Simulation summary

Task: estimate the HSE06 result for C on N's site next to Mn on Ga's site in wurtzite GaN (P63mc).
Answer: binding energy for (C_N-Mn_Ga)^{•} from C_N^{×} + Mn_Ga^{•} (energy cost of separating the pair) 1.70 eV, binding energy for (C_N-Mn_Ga)^{×} from C_N′ + Mn_Ga^{•} (energy cost of separating the pair) 1.27 eV, binding energy for (C_N-Mn_Ga)′ from C_N′ + Mn_Ga^{×} (energy cost of separating the pair) 0.48 eV and binding energy for (C_N-Mn_Ga)′′ from C_N′ + Mn_Ga′ (energy cost of separating the pair) -0.96 eV

Task: estimate the r2SCAN result for the random-alloy phase of Lu1.792Sc0.208O3 (Ia-3, cubic).
Answer: volume per atom 13.7 Å³/atom